DFT results

[PBE+D3(BJ)] YBr3 [C2/m], sheet, 2 layers: hole eff. mass (directional harmonic avg.) = 1.760 m₀
[vdW-DF-cx] W₂Se₃Te [C2/m, monoclinic], two-dimensional crystal, 1 layer: hole eff. mass (directional harmonic avg.) = 0.507 m₀
[vdW-DF-cx] LiSbO₃ [R3̄, rhombohedral] (remark: doubtful): hole eff. mass (directional harmonic avg.) = 3.123 m₀
[r2SCAN+D3(BJ)-ATM] Hf4PtS8Se2 [Cm] (remark: doubtful): hole eff. mass (directional harmonic avg.) = 0.407 m₀